Calculated properties

With HSE06 ΔSCF on r²SCAN+rVV10 geometries, we obtain for a surface Hf atom (bonded to 6 O, and to Cl of the adsorbate; 1.3 Å below the adsorbate-free surface's top heavy atom; one of 2 alike) beside reacted Cl2 (split into Cl (on O) and Cl (on Hf)) on clean monoclinic HfO2(-111) slab (surface coverage 0.76 nm⁻²) (remark: its lab check passed, but had no case like this; its calibration, in a metal, may not carry over; other products may be lower; less sure for a transition metal in a compound) a core-level Hf 4f7/2 binding energy (from the vacuum level of the adsorbate-free surface, calibrated to one measured line) of 21.69 eV.